First-principles data

the reaction Ir(CH2CHCH2)3* + O* → Ir(CH2CHCH2)2(CH2CCH2)* + OH* on Ir(111) precovered with 7.4 O per nm², 1.61 nm² cell
functional: rev-vdW-DF2
remark: this method missed its lab check on clean surfaces' barriers; the barrier may be too low, as DFT didn't follow the whole path
E_a relative to separately adsorbed reactants: 0.55 eV

reaction ZrF4* + Si* → ZrF3* + SiF* on Si-terminated ZrSi2(021) (axes c < a < b)
functional: optB88-vdW//rev-vdW-DF2
remark: the same calculation in rev-vdW-DF2 missed its lab check; the saddle is only one stage's, and another may be higher; DFT didn't follow the whole path
E_a relative to separately adsorbed reactants: 0.69 eV

reaction TiCpCl3* + H* → TiCl3* + CpH* on Al-terminated Al3Ti(110) precovered with 17.1 H per nm², 1.4 nm² cell
functional: r2SCAN+rVV10//rev-vdW-DF2
remark: the same calculation in rev-vdW-DF2 missed its lab check on clean surfaces' barriers; the layer rearranges into a higher form than its reference, and a lower one may exist; the barrier may be too high, as the path starts above the reactants' lowest state; the search may have missed a lower arrangement of the layer; a lower path, on which other bonds change too, may exist; the path may rise further; only an estimate, as no saddle converged
E_a relative to separately adsorbed reactants: 3.99 eV

reaction Ru(acac)2(CO)2* + H* → Ru(acac)(CO)2* + Hacac* on Al/Ru-terminated RuAl(110), Hacac: acetylacetone (enol), acac: acetylacetonate
functional: optB88-vdW//rev-vdW-DF2
remark: the same calculation in rev-vdW-DF2 missed its lab check; the saddle is only one stage's, and another may be higher; DFT didn't follow the whole path
E_a relative to separately adsorbed reactants: 2.12 eV

reaction RhCl(CO)2* + H* → Rh(CO)2* + HCl* on Al/Rh-terminated RhAl(110) precovered with 11.9 H per nm², 1.01 nm² cell
functional: r2SCAN+rVV10//rev-vdW-DF2
remark: the same calculation in rev-vdW-DF2 missed its lab check on clean surfaces' barriers
E_a relative to separately adsorbed reactants: 1.39 eV

reaction Rh(Cp)* + O* → Rh(cyclo[CCHCHCHCH])* + OH* on Rh(100)
functional: rev-vdW-DF2
remark: this method missed its lab check
E_a relative to separately adsorbed reactants: 1.40 eV

the reaction ZrCpCl3* + Al(CH3)2* → ZrCpCl2* + Al(CH3)2Cl* on Al-terminated D023-ZrAl3(110)
functional: optB88-vdW//rev-vdW-DF2
remark: the same calculation in rev-vdW-DF2 missed its lab check; the barrier may be too low, as DFT didn't follow the whole path
E_a relative to separately adsorbed reactants: 0.12 eV

reaction Ru(cymene)(chd)* + O* → Ru(chd)* + cyclo[C(CH(CH3)2)CH(O)CHC(CH3)CHCH]* on Ru(0001) precovered with 5.0 O per nm², 1.59 nm² cell, chd: 1,3-cyclohexadiene, cymene: p-cymene
functional: RPBE//rev-vdW-DF2
remark: only an estimate, as no saddle converged
E_a relative to separately adsorbed reactants: 2.16 eV